Q: What does PBEsol on HSE06 geometries give for a vacant carbon site neighboring substitutional oxygen on the carbon site (Va_C–O_C) in 4H-SiC (4H polytype, charge -1, spin 1/2, on the hexagonal site of C and the quasi-cubic site of C, about Cs symmetry, nucleus: C with 4 Si at 1.86 to 1.93 Å, 3.91 Å from the atom with the most spin)?
A: The isotropic ¹³C hyperfine coupling a is 16.4 MHz, the axial ¹³C hyperfine coupling b (A∥ = a + 2b) is -0.15 MHz and the net spin on the atom (in its Voronoi cell) is 0.004 electrons.